When N on O's site next to N on O's site in rutile SnO2 [P42/mnm] (charge +2, C1 symmetry) is calculated with PBEsol at r²SCAN's lattice, the bond length N-N (at the defect) is 1.277 Å.
We ran r²SCAN ΔSCF on r²SCAN+rVV10 geometries on an O atom (bonded to C, and to Hf of the surface; accepting an H bond from O) of intact adsorbed acetylacetone (enol) on amorphous HfO2 with a surface fluorine density of 6.7 nm⁻² (at a coverage of 0.84/nm²) (remark: not checked against measurements; one small patch, and a learned potential made the glass; the surface is metastable, as it has a lower form) and found that its core-level O 1s binding-energy shift (relative to O bonded to C in gaseous Hacac) is 1.19 eV, its initial-state part of the O 1s shift (relative to O bonded to C in gaseous Hacac) is 2.44 eV and its final-state (screening) part of the O 1s shift (relative to O bonded to C in gaseous Hacac) is -1.25 eV.
When the product adduct in the gas-phase ligand-exchange reaction of InF3 with SiCl(CH3)3 to give InClF2 and SiF(CH3)3 (spin-zero state) is calculated with ωB97X-D3(BJ), the entropy at 298 K and 1 bar relative to the separated reactants is -143.9 J/(mol K) and the total Hirshfeld charge on the first reactant's atoms is -0.11 e.
We ran r²SCAN on r²SCAN+rVV10 geometries on a C atom (bonded to 2 O and C) of intact adsorbed acetic acid on clean (101) face of TiO2 in the anatase structure (at a coverage of 0.86/nm²) and found that its Bader charge of C (ground state) is 1.62 e.
When a hafnium-on-aluminum substitution in rhombohedral lanthanum aluminate [R-3c, No. 167] is calculated with DFT (r2SCAN) (remark: this charge state isn't settled), the distance from the Hf atom to its nearest neighbour, O (charge 0) is 2.01 Å and the displacement of the Hf atom from the lattice site (charge 0) is 0.04 Å.
We ran optB88-vdW//rev-vdW-DF2 on the reaction Ir(C2H4)2(acac)* + O* → Ir(C2H4)2* + CH3C(O)2CHC(CH3)O* on Ir(211) precovered with 7.7 O per nm² (1.82 nm² cell, acac: acetylacetonate) (remark: the same calculation in rev-vdW-DF2 missed its lab check on clean surfaces' barriers; the barrier may be too high, as the path starts above the reactants' lowest state; the path may rise further; only an estimate, as no saddle converged) and found that its activation barrier from the separately adsorbed reactants is 2.77 eV.
We ran HSE06 ΔSCF on r²SCAN+rVV10 geometries on an N atom (bonded to 2 H and C, and to Al of the surface; donating 2 H bonds to O) of intact adsorbed aniline on hydroxyl-covered α-Al2O3(1-102) bearing 4.1 bridging and 4.1 terminal OH per nm² (at a coverage of 0.82/nm²) and found that its core-level N 1s binding energy (from the vacuum level of the adsorbate-free surface, calibrated to one measured line) is 404.60 eV.
We ran PBE0-D3(BJ) on r²SCAN+rVV10 geometries on the reaction Si-Si + CH3OH → Si-OCH3 + H-Si of one molecule with one Si-Si bond in hydrogenated amorphous silicon, with 10% H (modelled as H12Si108) (at one 2.38 Å bond picked as typical, with the attacked Si bonded to 4 Si, and the leaving Si to 4 Si at angles of 96°, 110° and 131° to the bond) (remark: barely checked against measurements; a learned potential made the glass; other bonds change too; some cells of the glass have a lower form; probably about 0.2 eV too low, to judge by coupled cluster on molecules; the highest of 2 saddles) and found that its transition-state energy (relative to the free gas and the empty glass) is 2.72 eV.
When a C atom (in C4H11NSi; bonded to 2 H, N and C; one of 2 alike) of reacted SiH3(NEt2) (split into C4H11NSi (on O and Ru) and 2 × H (on Ru)) on (2×2)-O_hcp/Ru(0001) at θ_O = 0.25 (at a coverage of 0.99/nm²) is calculated with r²SCAN+rVV10 (remark: other products may be lower), the bond length C-H is 1.10 Å, the bond length C-N is 1.49 Å, the bond length C-C is 1.52 Å and the height above the adsorbate-free surface's top heavy atom is 1.8 Å.
We ran PBEsol on HSE06 geometries on a pair made of a sulfur-on-carbon substitution and fluorine in an interstitial position in 4H-silicon carbide (4H polytype, charge 0, spin 1/2, on the hexagonal site of C, about Cs symmetry, nucleus: Si with 4 C at 1.88 to 1.89 Å, 2.73 Å from the atom with the most spin) (remark: probably depends on the cell's size; a mean over unlike nuclei or directions; the isotropic part lacks core polarization) and found that its isotropic ²⁹Si hyperfine coupling a is 1.16 MHz and its axial ²⁹Si hyperfine coupling b (A∥ = a + 2b) is -1.86 MHz.
We ran rev-vdW-DF2 on the band of the O-H stretch of weakly hydrogen-bonded OH bonded to Si (one mode per cell) at the reacting site before the step O-SiMe3* + ZnEt2 → O-ZnEt* + SiMe3Et (earlier: SiMe3(NMe2) binds at O-H and loses NMe2 as HNMe2) on hydroxylated (101) face of α-cristobalite SiO2 with 4.9 OH nm⁻² present as single silanols (1.6 nm² surface cell) (remark: such values missed their lab check in r2SCAN+rVV10) and found that its harmonic wavenumber is 3618 cm-1.
When the reaction O-H* + SiH3(NiPr2) → O-SiH3* + HNiPr2 (first ligand exchange) on hydroxylated monoclinic ZrO2(-111) with 2.3 terminal OH, 2.3 bridging OH and 2.3 H2O per nm² (1.33 nm² supercell) is calculated with rev-vdW-DF2//r²SCAN+rVV10 (remark: not checked against measurements), the reaction energy (from the separated reactants to the separated products, at the best site found) is -0.88 eV.